First-principles data

[r²SCAN] MgZn2Hg2Te5 (space group Imm2): density = 6.146 g/cm3, nearest-neighbor distance averaged over all atoms = 2.725 angstrom, unit-cell edge length a = 4.487 angstrom, b-axis length = 4.496 angstrom, c = 31.99 angstrom, ⟨dNN⟩ (Zn site, 4-fold coordination) = 2.675 angstrom
[r²SCAN] Ti3Ru2Cu (space group P-3m1): density = 7.857 g/cm3, nearest-neighbor distance averaged over all atoms = 2.646 angstrom, unit-cell edge length a = 4.338 angstrom, c = 5.309 angstrom, ⟨dNN⟩ (Ru site, 14-fold coordination) = 2.834 angstrom
[r²SCAN] Ta3WC4 (space group Pm-3m): density = 14.68 g/cm3, nearest-neighbor distance averaged over all atoms = 2.221 angstrom, unit-cell edge length a = 4.442 angstrom, ⟨dNN⟩ (W site, 6-fold coordination) = 2.221 angstrom
[r²SCAN] TiW6Al (space group P4/mmm): density = 15.51 g/cm3, nearest-neighbor distance averaged over all atoms = 2.729 angstrom, unit-cell edge length a = 4.471 angstrom, c = 6.310 angstrom, ⟨dNN⟩ (Ti site, 8-fold coordination) = 2.721 angstrom
[PBEsol] Mn8Zn (space group I4/mmm): density = 8.598 g/cm3, nearest-neighbor distance averaged over all atoms = 2.347 angstrom, unit-cell edge length a = 8.433 angstrom, c = 2.742 angstrom, ⟨dNN⟩ (Mn site, 14-fold coordination) = 2.572 angstrom
[r²SCAN] YC12 (space group Fm-3m): density = 4.126 g/cm3, nearest-neighbor distance averaged over all atoms = 1.565 angstrom, unit-cell edge length a = 7.212 angstrom, ⟨dNN⟩ (C site, 5-fold coordination) = 1.745 angstrom
[r²SCAN] Ir5Ag (space group P4/mmm): density = 20.01 g/cm3, nearest-neighbor distance averaged over all atoms = 2.686 angstrom, unit-cell edge length a = 2.732 angstrom, c = 11.89 angstrom, ⟨dNN⟩ (Ag site, 12-fold coordination) = 2.844 angstrom
[r²SCAN] Cs2Rb2TeSe (space group P2_1/m): density = 3.475 g/cm3, nearest-neighbor distance averaged over all atoms = 3.583 angstrom, unit-cell edge length a = 8.515 angstrom, b-axis length = 6.016 angstrom, c = 12.00 angstrom, β angle of the conventional unit cell = 90.05 degrees
[HSE06+D3] SiCl3 (space group R-3): density = 1.773 g/cm3, nearest-neighbor distance averaged over all atoms = 2.028 angstrom, unit-cell edge length a = 6.406 angstrom, c = 21.26 angstrom, average distance from the Cl site to the atoms in its nearest-neighbour shell = 2.028 angstrom
[r²SCAN] WRu2Al8 (space group C2/m): density = 6.318 g/cm3, nearest-neighbor distance averaged over all atoms = 2.577 angstrom, unit-cell edge length a = 8.832 angstrom, b-axis length = 3.852 angstrom, c = 9.454 angstrom, β angle of the conventional unit cell = 100.4 degrees
[r²SCAN] Sc3CuSnSe7 (space group P63): density = 5.369 g/cm3, nearest-neighbor distance averaged over all atoms = 2.505 angstrom, unit-cell edge length a = 9.828 angstrom, c = 6.433 angstrom, ⟨dNN⟩ (Sc site, 9-fold coordination) = 3.029 angstrom
[PBEsol] Fe2PtPd (space group Pmmm): density = 12.90 g/cm3, nearest-neighbor distance averaged over all atoms = 2.648 angstrom, unit-cell edge length a = 2.678 angstrom, b-axis length = 3.710 angstrom, c = 5.353 angstrom, ⟨dNN⟩ (Fe site, 12-fold coordination) = 2.660 angstrom
[r²SCAN] W2RuCo (space group P4/mmm): density = 15.79 g/cm3, nearest-neighbor distance averaged over all atoms = 2.687 angstrom, unit-cell edge length a = 3.845 angstrom, c = 3.753 angstrom, ⟨dNN⟩ (Co site, 12-fold coordination) = 2.697 angstrom
[r²SCAN] Ca3NiN2O (space group P4/mmm) (remark: not the ground state): density = 3.538 g/cm3, nearest-neighbor distance averaged over all atoms = 2.117 angstrom, unit-cell edge length a = 3.517 angstrom, c = 8.457 angstrom, average distance from the Ca site to the atoms in its nearest-neighbour shell = 2.472 angstrom
[r²SCAN] Ni7CoIn4 (space group P-6m2): density = 9.344 g/cm3, nearest-neighbor distance averaged over all atoms = 2.513 angstrom, unit-cell edge length a = 4.281 angstrom, c = 10.40 angstrom, ⟨dNN⟩ (Co site, 11-fold coordination) = 2.675 angstrom
[r²SCAN] yttrium titanium tantalate (YTiTaO6) (space group P4_2nm): density = 6.254 g/cm3, nearest-neighbor distance averaged over all atoms = 2.000 angstrom, unit-cell edge length a = 4.808 angstrom, c = 9.505 angstrom, ⟨dNN⟩ (Y site, 6-fold coordination) = 2.242 angstrom